DFT results

At the PBEsol level, the (110) beta-ZnMoO4 surface (t_film = 10.8 Å) shows a surface energy per unit area of 0.61 J/m^2.
At the PET-OMAD-S (machine-learned potential) level, the (010) monoclinic InGaNAs surface [Cm] (t_film = 9.2 Å) shows a surface energy per unit area of 0.30 J/m^2.
According to HSE06, the (100) orthorhombic CoGe surface [Pnma] (t_film = 13.4 Å) (remark: doubtful: it includes the strain energy of another functional's geometry) has a surface energy per unit area of 0.01 J/m^2.
According to PBEsol, the (001) surface of Al2MoO6 [P42/mnm] (12.9 Å film) has a surface energy per unit area of 1.47 J/m^2.
According to optB88-vdW, the (110) tetragonal SrPdTe surface [I41md] (t_film = 4.7 Å) (remark: doubtful: it includes the strain energy of another functional's geometry) has a surface energy per unit area of 0.64 J/m^2.
At the EAM (force field) level, the (11-20) rhombohedral Ag3Cu2Al3 surface [R3m] (t_film = 5.7 Å) shows a surface energy per unit area of 1.18 J/m^2.
According to PET-MAD-S 1.6 (machine-learned potential), the (001) cubic PbPo surface [Fm-3m] (t_film = 6.6 Å) has a surface energy per unit area of 0.14 J/m^2.
According to HSE06, the (100) orthorhombic TaNb2W2Mo surface [Cmmm] (t_film = 9.6 Å) (remark: doubtful: it includes the strain energy of another functional's geometry) has a surface energy per unit area of 3.59 J/m^2.